Task: estimate the r²SCAN result for CaCu<sub>2</sub>O<sub>4</sub> (001) (Pmna, no. 53) (half a plane of O termination above Cu).
Answer: position of filled surface states above the valence band edge 0.20 eV and half the trace of the surface stress tensor (tensile positive) -0.2 N/m

Q: What does r2SCAN+U give for BaCrF<sub>5</sub> (110) (P2<sub>1</sub>2<sub>1</sub>2<sub>1</sub>, no. 19) (half a plane of F termination above half a plane of F and F)?
A: The position of filled surface states above the valence band edge is 0.72 eV, the offset of the empty surface band minimum below the bulk CBM is 1.20 eV and the half the trace of the surface stress tensor (tensile positive) is 0.6 N/m.

Q: What does r²SCAN give for a (10-10) slab of aluminum iodate (Al(IO<sub>3</sub>)<sub>3</sub>) (P6<sub>3</sub>, no. 173) (O termination above O, I and O)?
A: The position of filled surface states above the valence band edge is 0.76 eV and the half the trace of the surface stress tensor (tensile positive) is 0.1 N/m.

Q: What does r²SCAN give for the (101) surface of Lu2Si2O7 (P43212) (ending in O over O)?
A: The position of filled surface states above the valence band edge is 1.02 eV, the offset of the empty surface band minimum below the bulk CBM is 0.71 eV and the half the trace of the surface stress tensor (tensile positive) is -0.2 N/m.

Task: estimate the r²SCAN result for rutile magnesium fluoride (100) (F termination above Mg).
Answer: position of filled surface states above the valence band edge 0.47 eV and half the trace of the surface stress tensor (tensile positive) 0.7 N/m

Task: estimate the r²SCAN result for a (112) slab of yttrium orthovanadate (YVO<sub>4</sub>) (Cmcm, no. 63) (O termination above O).
Answer: position of filled surface states above the valence band edge 0.75 eV and half the trace of the surface stress tensor (tensile positive) 1.3 N/m

Q: What does r²SCAN give for monoclinic lanthanum oxyorthosilicate (010) (O termination above La)?
A: The position of filled surface states above the valence band edge is 0.22 eV, the offset of the empty surface band minimum below the bulk CBM is 0.32 eV and the half the trace of the surface stress tensor (tensile positive) is -0.7 N/m.

Q: What does r²SCAN give for GdBiO<sub>4</sub> (001) (P2<sub>1</sub>/c, no. 14) (O termination above GdO)?
A: The position of filled surface states above the valence band edge is 0.40 eV and the half the trace of the surface stress tensor (tensile positive) is 0.2 N/m.